Y3Ru2Al9 (space group #71)
functional: r²SCAN
stiffness coefficient c44: 69.3 GPa
stiffness coefficient c55: 88.0 GPa
stiffness coefficient c66: 83.6 GPa

Bi4InS7 (space group #8)
functional: r2SCAN+rVV10
stiffness coefficient c44: 7.6 GPa
stiffness coefficient c55: 12.9 GPa
stiffness coefficient c66: 21.7 GPa
stiffness coefficient c15: 5.8 GPa
stiffness coefficient c25: 10.7 GPa
stiffness coefficient c35: 3.7 GPa

LaNi2Al3 (space group #63)
functional: r²SCAN
stiffness coefficient c11: 155 GPa
stiffness coefficient c12: 84.5 GPa
stiffness coefficient c13: 51.4 GPa
stiffness coefficient c22: 189 GPa
stiffness coefficient c23: 55.0 GPa
stiffness coefficient c33: 228 GPa

Ca2ZnO3 (space group Immm)
functional: r²SCAN
stiffness coefficient c11: 257 GPa
stiffness coefficient c12: 78.7 GPa
stiffness coefficient c13: 79.1 GPa
stiffness coefficient c22: 221 GPa
stiffness coefficient c23: 76.4 GPa
stiffness coefficient c33: 245 GPa

C16H14CoN4O2S2 (space group #2)
functional: r2SCAN+rVV10
stiffness coefficient c24: -6.7 GPa
stiffness coefficient c25: -3.2 GPa
stiffness coefficient c26: 4.9 GPa
stiffness coefficient c34: -1.8 GPa
stiffness coefficient c35: -0.8 GPa
stiffness coefficient c36: 0.8 GPa

C10H9ClN4S (space group P-1)
functional: r2SCAN+rVV10
stiffness coefficient c11: 19.5 GPa
stiffness coefficient c12: 9.6 GPa
stiffness coefficient c13: 11.6 GPa
stiffness coefficient c22: 12.5 GPa
stiffness coefficient c23: 10.7 GPa
stiffness coefficient c33: 21.1 GPa

Ti2PdZn3 (space group #69)
functional: r²SCAN
stiffness coefficient c11: 134 GPa
stiffness coefficient c12: 86.2 GPa
stiffness coefficient c13: 83.9 GPa
stiffness coefficient c22: 246 GPa
stiffness coefficient c23: 89.1 GPa
stiffness coefficient c33: 251 GPa

Co2Ta11Se8 (space group #58)
functional: r²SCAN
stiffness coefficient c44: 52.6 GPa
stiffness coefficient c55: 43.4 GPa
stiffness coefficient c66: 54.7 GPa

Ti5RuIr4 (space group #123)
functional: r²SCAN
remark: elastically unstable
stiffness coefficient c11: 213 GPa
stiffness coefficient c12: 319 GPa
stiffness coefficient c13: 163 GPa
stiffness coefficient c33: 412 GPa
stiffness coefficient c44: 86.3 GPa
stiffness coefficient c66: 87.7 GPa

Ta2NiPt9 (space group #123)
functional: r²SCAN
stiffness coefficient c11: 358 GPa
stiffness coefficient c12: 214 GPa
stiffness coefficient c13: 209 GPa
stiffness coefficient c33: 345 GPa
stiffness coefficient c44: 131 GPa
stiffness coefficient c66: 135 GPa

Mg2TaVO6 (space group R3)
functional: r2SCAN+U
stiffness coefficient c15: 8.2 GPa

DyPd2Ge2 (space group I4/mmm)
functional: r²SCAN
stiffness coefficient c11: 174 GPa
stiffness coefficient c12: 76.6 GPa
stiffness coefficient c13: 113 GPa
stiffness coefficient c33: 192 GPa
stiffness coefficient c44: 46.7 GPa
stiffness coefficient c66: 29.5 GPa

Sr3Mg2 (space group #127)
functional: r²SCAN
stiffness coefficient c11: 27.3 GPa
stiffness coefficient c12: 10.8 GPa
stiffness coefficient c13: 16.4 GPa
stiffness coefficient c33: 20.5 GPa
stiffness coefficient c44: 14.8 GPa
stiffness coefficient c66: 9.2 GPa

LaAgP4O12 (space group P21/c)
functional: r²SCAN
stiffness coefficient c46: -1.5 GPa

MnCoB (space group Pmma)
functional: r²SCAN
stiffness coefficient c11: 428 GPa
stiffness coefficient c12: 153 GPa
stiffness coefficient c13: 128 GPa
stiffness coefficient c22: 354 GPa
stiffness coefficient c23: 164 GPa
stiffness coefficient c33: 458 GPa

CaIn2SnTe4 (space group #10)
functional: r2SCAN+rVV10
stiffness coefficient c44: 28.4 GPa
stiffness coefficient c55: 29.0 GPa
stiffness coefficient c66: 15.2 GPa
stiffness coefficient c15: -8.0 GPa
stiffness coefficient c25: 8.4 GPa
stiffness coefficient c35: 0.3 GPa

C10H22Cl2CuN2 (space group #5)
functional: r2SCAN+rVV10
stiffness coefficient c46: 0.0 GPa

Bi(TeO3)F (space group #29)
functional: r²SCAN
stiffness coefficient c44: 9.1 GPa
stiffness coefficient c55: 34.0 GPa
stiffness coefficient c66: 20.3 GPa

Sr4Ti3IrO12 (space group #83)
functional: r²SCAN
stiffness coefficient c16: -2.5 GPa

Ta3Nb4Rh (space group #123)
functional: r²SCAN
stiffness coefficient c11: 267 GPa
stiffness coefficient c12: 184 GPa
stiffness coefficient c13: 157 GPa
stiffness coefficient c33: 276 GPa
stiffness coefficient c44: 46.8 GPa
stiffness coefficient c66: 51.6 GPa

K4TlI5 (space group #87)
functional: r2SCAN+rVV10
stiffness coefficient c16: 6.8 GPa

Y2Rh2Al3 (space group #12)
functional: r²SCAN
stiffness coefficient c11: 131 GPa
stiffness coefficient c12: 89.1 GPa
stiffness coefficient c13: 64.4 GPa
stiffness coefficient c22: 179 GPa
stiffness coefficient c23: 91.6 GPa
stiffness coefficient c33: 179 GPa

Mg2FeRuAs2 (space group #12)
functional: r²SCAN
stiffness coefficient c11: 167 GPa
stiffness coefficient c12: 66.6 GPa
stiffness coefficient c13: 75.4 GPa
stiffness coefficient c22: 154 GPa
stiffness coefficient c23: 59.1 GPa
stiffness coefficient c33: 177 GPa

BaSr4Ca (space group C2/m)
functional: r²SCAN
stiffness coefficient c44: 10.0 GPa
stiffness coefficient c55: 8.6 GPa
stiffness coefficient c66: 3.7 GPa
stiffness coefficient c15: -2.8 GPa
stiffness coefficient c25: -3.7 GPa
stiffness coefficient c35: 5.0 GPa